## In$_{2}$GaP$_{3}$ (I$\bar{4}$m2)
HSE06 results
lattice thermal conductivity in its best direction at 300 K by the Boltzmann equation in HSE06: 52.11 W/(m K)

## BiO(PO$_{4}$) (P2$_{1}$2$_{1}$2$_{1}$), temperature: 300
HSE06 results
lattice thermal conductivity in its best direction at 300 K by the Boltzmann equation in HSE06: 5.04 W/(m K)
mean lattice thermal conductivity with one isotope of each element at 300 K by the Boltzmann equation in HSE06: 3.67 W/(m K)
share of the heat-carrying phonons' scattering that is by four-phonon collisions at 300 K by the Boltzmann equation in HSE06: 12.7 %
free path beyond which half of the heat is carried at 300 K by the Boltzmann equation in HSE06: 35.7 nm
lattice thermal conductivity along a at 300 K by the Boltzmann equation in HSE06: 5.04 W/(m K)
lattice thermal conductivity along b at 300 K by the Boltzmann equation in HSE06: 2.54 W/(m K)

## Ag2MgSiSeS3 (Cm), temperature: 300
HSE06 results
lattice thermal conductivity in its best direction at 300 K by the Boltzmann equation in HSE06: 1.55 W/(m K)
mean lattice thermal conductivity with one isotope of each element at 300 K by the Boltzmann equation in HSE06: 1.29 W/(m K)
share of the heat-carrying phonons' scattering that is by four-phonon collisions at 300 K by the Boltzmann equation in HSE06: 21.0 %
free path beyond which half of the heat is carried at 300 K by the Boltzmann equation in HSE06: 21.4 nm
lattice thermal conductivity along a at 300 K by the Boltzmann equation in HSE06: 1.21 W/(m K)
lattice thermal conductivity along b at 300 K by the Boltzmann equation in HSE06: 1.55 W/(m K)

## Ho$_{2}$MgTiO$_{6}$ (P2$_{1}$/c)
HSE06 results
lattice thermal conductivity in its best direction at 300 K by the Boltzmann equation in HSE06: 4.62 W/(m K)

## SrGaAsO (P6$_{3}$mc), temperature: 300
HSE06 results
lattice thermal conductivity in its best direction at 300 K by the Boltzmann equation in HSE06: 10.13 W/(m K)
mean lattice thermal conductivity with one isotope of each element at 300 K by the Boltzmann equation in HSE06: 8.33 W/(m K)
share of the heat-carrying phonons' scattering that is by four-phonon collisions at 300 K by the Boltzmann equation in HSE06: 9.7 %
free path beyond which half of the heat is carried at 300 K by the Boltzmann equation in HSE06: 28.2 nm
lattice thermal conductivity along a at 300 K by the Boltzmann equation in HSE06: 10.13 W/(m K)
lattice thermal conductivity along b at 300 K by the Boltzmann equation in HSE06: 10.13 W/(m K)

## Li$_{4}$V$_{3}$OF$_{11}$ (P1), temperature: 300
HSE06 results
remark: without scattering by spins, k-mesh untested
lattice thermal conductivity in its best direction at 300 K by the Boltzmann equation in HSE06: 2.20 W/(m K)
mean lattice thermal conductivity with one isotope of each element at 300 K by the Boltzmann equation in HSE06: 1.97 W/(m K)
lattice thermal conductivity along a at 300 K by the Boltzmann equation in HSE06: 2.15 W/(m K)
lattice thermal conductivity along b at 300 K by the Boltzmann equation in HSE06: 2.18 W/(m K)
lattice thermal conductivity along c at 300 K by the Boltzmann equation in HSE06: 1.89 W/(m K)

## Mg$_{2}$GeO$_{4}$ (P$\bar{3}$m1)
HSE06 results
lattice thermal conductivity in its best direction at 300 K by the Boltzmann equation in HSE06: 8.73 W/(m K)

## Zn2SnGeN4 (Pc), temperature: 300
HSE06 results
lattice thermal conductivity in its best direction at 300 K by the Boltzmann equation in HSE06: 48.28 W/(m K)
mean lattice thermal conductivity with one isotope of each element at 300 K by the Boltzmann equation in HSE06: 48.12 W/(m K)
share of the heat-carrying phonons' scattering that is by four-phonon collisions at 300 K by the Boltzmann equation in HSE06: 3.6 %
free path beyond which half of the heat is carried at 300 K by the Boltzmann equation in HSE06: 410.9 nm
lattice thermal conductivity along a at 300 K by the Boltzmann equation in HSE06: 43.73 W/(m K)
lattice thermal conductivity along b at 300 K by the Boltzmann equation in HSE06: 43.56 W/(m K)